{"formula": "ordered MgCuSb0.5P0.5", "sg": "Pmc2_1", "xc": "DFT-r2SCAN", "crystallographic density Dx [g/cm^3]": 5.30, "ΔE vs. competing phases [meV/atom]": 81, "cohesive energy (E_coh) [eV/atom]": 3.20, "density of states at the Fermi energy [per eV per atom]": 0.05}
{"formula": "LuRu3Si2", "sg": "P6/mmm", "case": "no spin", "xc": "DFT-r2SCAN", "bulk modulus B [GPa]": 203}